First-principles data

When Ni2CoLa8 in C2/m is calculated with DFT-r2SCAN, the size of the Ni NMR quadrupolar coupling C_Q is 22.0 MHz and the Ni NQR frequency ν_NQR (highest line) is 11.5 MHz.

When K2AuTaS4 in Fddd is calculated with r2SCAN+rVV10, the size of the Au NMR quadrupolar coupling C_Q is 189 MHz and the Au NQR frequency ν_NQR (highest line) is 94.9 MHz.